Computed values

wurtzite GaN (P63mc), Fe on Ga's site next to interstitial H, charge +1, C3v symmetry, atom: the defect's H, with 1 N and 1 Fe as neighbours
functional: r2SCAN
highest local vibrational mode (LVM) frequency with only this atom allowed to move: 3338 cm⁻¹
Einstein wavenumber along the intermediate principal axis (all other atoms fixed): 752 cm⁻¹
lowest vibrational wavenumber from the single-atom partial Hessian (all other atoms frozen): 739 cm⁻¹

Si, N–N defect pair (N_Si–N_Si), charge 0, D3d symmetry, atom: the other of the defect's two N, with 3 Si as neighbours
functional: r2SCAN
highest local vibrational mode (LVM) frequency with only this atom allowed to move: 615 cm⁻¹
Einstein wavenumber along the intermediate principal axis (all other atoms fixed): 614 cm⁻¹
lowest vibrational wavenumber from the single-atom partial Hessian (all other atoms frozen): 346 cm⁻¹

alpha-Al2O3 (R-3c, #167), N–vacancy defect pair (N_O–Va_O), charge +1, C1 symmetry, atom: the defect's N, with 4 Al as neighbours
functional: r2SCAN
highest local vibrational mode (LVM) frequency with only this atom allowed to move: 849 cm⁻¹
Einstein wavenumber along the intermediate principal axis (all other atoms fixed): 690 cm⁻¹
lowest vibrational wavenumber from the single-atom partial Hessian (all other atoms frozen): 538 cm⁻¹

alpha-quartz SiO2 (P3221), Ga on Si's site next to N on O's site, charge 0, C1 symmetry, atom: the defect's N, with 1 Si and 1 Ga as neighbours
functional: RPBE at r2SCAN's lattice
highest local vibrational mode (LVM) frequency with only this atom allowed to move: 741 cm⁻¹